First-principles data

Compound & Symmetry & Case & Method & Computed Eg [eV] \\
\hline
tetragonal Ta3Nb5 & P4/mmm & (110) surface plane, 9.3 Å slab & r²SCAN & 0.00 \\
tetragonal AgGa2AsSe2 & I-4m2 & (100) surface plane, 6.0 Å slab & PBEsol & 0.00 \\
monoclinic Ag2Te3S & Cc & (010) surface plane, 18.1 Å slab & HSE06 & 0.43 \\
orthorhombic LaNiSnSi & Cmcm & - & SOGGA & 0.00 \\
monoclinic Sn5BiSe6 & C2/m & (010) surface plane, 18.6 Å slab & HSE06 & 0.00 \\
NiWP2 & P63/mmc & (10-10) surface, 11.5 Å film & HSEsol & 0.00 \\
monoclinic Sn2Si5C & Cm & (010) surface plane, 3.9 Å slab & HSE06 & 0.84 \\
trigonal LiRaFeF6 & P312 & (11-20) surface plane, 5.3 Å slab & HISS & 6.38 \\
monoclinic Pt5Ge & C2/m & - & BEEF-vdW & 0.00 \\
tetragonal Ir8Co & I4/mmm & (100) surface plane, 12.1 Å slab & HSE06 & 0.00 \\
tetragonal TmAu2 & I4/mmm & - & r²SCAN & 0.00 \\
CaLaCuTe3 & P21/m & (010) surface, 6.4 Å film & r2SCAN+rVV10 & 0.64 \\
orthorhombic Nb5CoRu5Pt & Imm2 & - & HSE06 & 0.00 \\
tetragonal Hf4PdCu & P4/mmm & (110) surface plane, 11.2 Å slab & HSEsol & 0.00 \\
orthorhombic BaRuO3 & Imma & - & MS-PBEl & 0.00 \\
orthorhombic FeNi5 & Cmmm & (010) surface plane, 15.6 Å slab & HSE06 & 0.00 \\